Simulation summary

Compound & Symmetry & Case & Method & Result & measured \\
\hline
YTeF(1 0 0) slab & P4/nmm & film thickness 10.1 Å & DFT-LDA & calculated smallest direct gap 0.936 eV & - \\
L12 TiPt3 & Pm-3m & (111) surface, 6.8 Å film & DFT (r2SCAN) & N(E) within ~0.2 eV of EF 0.647 states/eV per atom & - \\
corundum-type In2O3 & R-3c & (0001) surface, 9.8 Å film & DFT (r2SCAN) & EA 4.60 eV & In2O3 (Ia-3): electron affinity = 4.5 eV \\
ordered SnS1.5Se0.5 & C2/m & two-dimensional crystal, 1 ML & PBE+D3(BJ) & calculated E_gap 0.91 eV & - \\